Computed values

crystal; symmetry; case; functional; remark; result
titanium monosilicide; Pnma; freestanding nanowire (growth direction [001], diameter 0.48 nm), 6 atoms per unit cell, composition Ti₃Si₃; RPBE on rescaled r2SCAN geometries; "partly reconstructed from the ideal cut; functionals differ widely on its moments"; "largest atomic magnetic moment 0.61 μB; lowest atomic magnetic moment (negative if opposed to the largest) -0.02 μB; net sum of the atomic magnetic moments (per 6-atom cell) 0.96 μB"
ruthenium monoaluminide; Pm3̄m; freestanding nanowire (growth direction [110], diameter 1.2 nm), 36 atoms per unit cell, composition Al₁₈Ru₁₈; RPBE on rescaled r2SCAN geometries; functionals differ widely on its moments; "largest atomic magnetic moment 0.75 μB; lowest atomic magnetic moment (negative if opposed to the largest) -0.69 μB; net sum of the atomic magnetic moments (per 36-atom cell) 1.74 μB"
tungsten monocarbide; P6̄m2; freestanding nanowire (growth direction [0001], diameter 1.33 nm), 38 atoms per unit cell, composition W₁₉C₁₉; PBEsol on rescaled r2SCAN geometries; "partly reconstructed from the ideal cut; functionals differ widely on its moments"; largest atomic magnetic moment 0.00 μB
Co; P63/mmc; cleavage through a sheet of Fe on Co sites in the (0001) plane, 4.78 Fe per nm² or 1 per 4 primitive cells of the plane, neutral cell, cut between atomic planes 1.98 Å apart; DFT (PBEsol); -; "largest atomic magnetic moment (at a rigid opening of 0.25 Å) 2.57 μB; largest atomic magnetic moment (at a rigid opening of 0.45 Å) 2.62 μB; largest atomic magnetic moment (at a rigid opening of 0.55 Å) 2.64 μB; largest atomic magnetic moment (at a rigid opening of 0.65 Å) 2.65 μB; largest atomic magnetic moment (at a rigid opening of 0.9 Å) 2.67 μB; largest atomic magnetic moment (at a rigid opening of 1.4 Å) 2.68 μB"
titanium disilicide; Fddd; freestanding nanowire (growth direction [010], diameter 0.44 nm), a shortest and c longest, Ti₃Si₆ per period, 9 atoms in total; DFT (r2SCAN); "partly reconstructed from the ideal cut; magnetic here, unlike the bulk, perhaps spuriously"; "largest atomic magnetic moment 0.57 μB; lowest atomic magnetic moment (negative if opposed to the largest) -0.56 μB; net sum of the atomic magnetic moments (per 9-atom cell) 0.01 μB"
niobium metal; Im3̄m; freestanding nanowire (growth direction [111], diameter 0.99 nm), 12 atoms per period; DFT (r2SCAN); "the relaxation wasn't fully converged; magnetic here, unlike the bulk, perhaps spuriously; functionals differ widely on its moments"; "largest atomic magnetic moment 0.29 μB; lowest atomic magnetic moment (negative if opposed to the largest) -0.08 μB; net sum of the atomic magnetic moments (per 12-atom cell) 1.41 μB"
aluminium nitride; P6₃mc; cleavage along a (101̄0) plane decorated with H interstitials, wurtzite, 3.24 H atoms/nm² (1 per 2 primitive surface cells), charge-neutral supercell, cleaved across an interlayer spacing of 1.79 Å, both faces terminated by Al and N; DFT (r2SCAN); -; "largest atomic magnetic moment (at a rigid opening of 0.25 Å) 0.30 μB; largest atomic magnetic moment (at a rigid opening of 0.45 Å) 0.29 μB; largest atomic magnetic moment (at a rigid opening of 0.65 Å) 0.28 μB; largest atomic magnetic moment (at a rigid opening of 0.9 Å) 0.26 μB; largest atomic magnetic moment (at a rigid opening of 1.4 Å) 0.23 μB; largest atomic magnetic moment (at a rigid opening of 2.2 Å) 0.19 μB"
SiC; P63mc; cleavage on the (01-12) plane, 4H polytype, a cut that shares one atomic plane's atoms between the two sides, with C outermost on both sides; DFT (r2SCAN); "may depend on the slab's thickness; this cut was chosen for its relaxed work, and a flat one may break fewer bonds"; largest atomic magnetic moment (rigidly separated, far apart) 0.52 μB